Computed values

RPBE predicts that Mn2NCl (P3m1) has a density of states within about 0.2 eV of the Fermi level of 0.751 states/eV per atom, a mean Fermi velocity of 1.843 10⁵ m/s, a spin polarisation near the Fermi level of 37.08 % and a largest spin moment on one atom of 2.787 μB.